gas-phase reaction Ru(C2H5)Cp(CO) + SiF(OH)(OSiH3)2 → RuH(OSiF(OSiH3)2)(C2H5)Cp(CO), second reactant: a molecular model of a silanol beside a fluoride; surface modeled: silica | ωB97X-D3(BJ) | Hirshfeld partial charge on the Ru atom of the first reactant 0.29 e | H–O interatomic distance for the bond undergoing reaction in the second reactant 0.96 angstrom | MBO of the reacting H–O bond in reactant 2 0.93
gas-phase oxidative addition Ru(C2H5)Cp(CO) + SiH2Cl2 → Ru(SiH2Cl)(C2H5)CpCl(CO) | ωB97X-D3(BJ) | Hirshfeld partial charge on the Ru atom of the first reactant 0.29 e | Si–Cl interatomic distance for the bond undergoing reaction in the second reactant 2.04 angstrom | MBO of the reacting Si–Cl bond in reactant 2 1.18 | q_Hirshfeld(Si) in reactant 2 0.35 e
the gas-phase oxidative addition Ru(dmbd)(CO)2 + H2 → RuH2(dmbd)(CO)2, dmbd: 2,3-dimethylbutadiene | ωB97X-D3(BJ) | Hirshfeld partial charge on the Ru atom of the first reactant 0.30 e | reacting H–H bond distance in reactant 2 0.76 angstrom | H-H Mayer bond order (reacting bond, second reactant) 1.00
bimolecular oxidative-addition reaction between Ru(CO)4(g) and CH3CH2I(g) producing Ru(C2H5)I(CO)4(g) | ωB97X-D3(BJ) | Hirshfeld partial charge on the Ru atom of the first reactant 0.13 e | C–I interatomic distance for the bond undergoing reaction in the second reactant 2.13 angstrom | MBO of the reacting C–I bond in reactant 2 1.03 | Hirshfeld partial charge on C at the reaction site of the second reactant -0.08 e
bimolecular gas-phase addition step SiH4 + RuO4 → RuH(O)3(SiH3O) | ωB97X-D3(BJ) | Hirshfeld partial charge on the Ru atom of the first reactant 1.07 e | Si–H interatomic distance for the bond undergoing reaction in the second reactant 1.48 angstrom | MBO of the reacting Si–H bond in reactant 2 0.96 | q_Hirshfeld(Si) in reactant 2 0.29 e
the gas-phase oxidative addition Ru(chd)(CO)2 + HI → RuH(chd)I(CO)2, chd: 1,3-cyclohexadiene | ωB97X-D3(BJ) | Hirshfeld partial charge on the Ru atom of the first reactant 0.30 e | I–H interatomic distance for the bond undergoing reaction in the second reactant 1.61 angstrom | MBO of the reacting I–H bond in reactant 2 0.99 | q_Hirshfeld(I) in reactant 2 -0.06 e
the gas-phase addition RuO4 + H2 → RuO2(OH)2 | ωB97X-D3(BJ) | Hirshfeld partial charge on the Ru atom of the first reactant 1.07 e | reacting H–H bond distance in reactant 2 0.76 angstrom | H-H Mayer bond order (reacting bond, second reactant) 1.00
gas-phase reaction Ru(acac)2(CO) + SiH3OH → RuH(OSiH3)(acac)2(CO), second reactant: a molecular model of a lone silanol, in its smallest model; surface modeled: silica; acac: acetylacetonate | ωB97X-D3(BJ) | Hirshfeld partial charge on the Ru atom of the first reactant 0.49 e | H–O interatomic distance for the bond undergoing reaction in the second reactant 0.96 angstrom | MBO of the reacting H–O bond in reactant 2 0.94
the gas-phase oxidative addition Ru(CH2CHCHCH2)(CO)2 + NH3 → RuH(CH2CHCHCH2)(NH2)(CO)2 | ωB97X-D3(BJ) | Hirshfeld partial charge on the Ru atom of the first reactant 0.31 e | N–H interatomic distance for the bond undergoing reaction in the second reactant 1.01 angstrom | MBO of the reacting N–H bond in reactant 2 1.00 | q_Hirshfeld(N) in reactant 2 -0.33 e
gas-phase reaction Ru(C2H5)Cp(CO) + Si(OH)3(Si(OH)3) → Ru(Si(OH)3)2(C2H5)Cp(CO), second reactant: a molecular model of an oxygen vacancy, which is an Si-Si bond; surface modeled: silica | ωB97X-D3(BJ) | Hirshfeld partial charge on the Ru atom of the first reactant 0.29 e | reacting Si–Si bond distance in reactant 2 2.32 angstrom | Si-Si Mayer bond order (reacting bond, second reactant) 0.88 | Hirshfeld partial charge on Si at the reaction site of the second reactant 0.42 e